Computed values

DFT-r2SCAN gives Li2Rh3Si5 (#72) a volume of 15.0 Å³ per atom.

DFT-HSE06 gives Nb2Fe2SnTe (#115) a calculated band gap of 1.14 eV.

r2SCAN+rVV10 predicts that Sn3As4 (#215) has a density of 5.65 g/cm³, an energy above competing phases of 14 meV/atom and a cohesive energy of 3.30 eV/atom.

DFT-r2SCAN gives SrTi2SnO6 (#38) a density of 4.95 g/cm³, an energy above competing phases of 34 meV/atom and a cohesive energy of 6.12 eV/atom.